Crystal  Space group  Case  Method  Remark  Substitutional energy [eV]
Li2ThAs2  P-3m1  Te substituting for As, 1 in 18  HSE06  doubtful: it includes the strain energy of another functional's geometry  0.2
RhCu₃  I4/mmm  Ag replacing Cu (site 1 of 2), 1 in 24  r2SCAN  -  0.6
Ti₅Ge₃  P6₃/mcm  Pb replacing Ge, 1 in 12  MACE-MPA-0 (machine-learned potential)  -  2.2
Mo₂RhCo₅  Amm2  Nb replacing Mo (site 1 of 2), 1 in 8  PBEsol  -  -0.6
CuAlI₄  I-4  Si replacing Al, 1 in 5  r2SCAN  -  2.9
yttrium hexaboride (YB₆)  Pm-3m  Ga replacing B, 1 in 24  r2SCAN+SOC  doubtful: it includes the strain energy of another functional's geometry  3.4
Mg₂Fe₃P  R-3m  Ru replacing Fe, 1 in 12  AM05  not the ground state; doubtful: it includes the strain energy of another functional's geometry  0.0
CdHg₃STe₃  Pmm2  Ga replacing Cd, 1 in 4  PET-OMat-S (machine-learned potential)  -  0.2